Calculated properties

When MgMn2Te4 (Fd-3m) is calculated with r²SCAN+rVV10, the mean net atomic charge of Mg from Bader analysis is 1.58 e, the mean net atomic charge of Mn from Bader analysis is 0.99 e and the mean net atomic charge of Te from Bader analysis is -0.89 e.
We ran DFT-r2SCAN on Sc2Y (No. 63) and found that its 450 nm reflectance is 57 %, its 550 nm reflectance is 54 %, its 633 nm reflectance is 55 % and its 650 nm reflectance is 54 %.
We ran GW (G0W0@r²SCAN) on β-GaS (P63/mmc) and found that its theoretical band gap is 2.81 eV. Measurements on GaS (P63/mmc) find a band gap of 2.5 eV.
We ran DFT-r2SCAN on BiSn3Pd4La2 (No. 115) and found that its number of 5d electrons per lanthanum atom in filled states is 2.0, its occupied La 5d band centre relative to E_F is -2.13 eV, its number of 4f electrons per lanthanum atom in filled states is 0.2, its occupied La 4f band centre relative to E_F is -1.66 eV, its number of 4d electrons per palladium atom in filled states is 9.3 and its occupied Pd 4d band centre relative to E_F is -3.27 eV.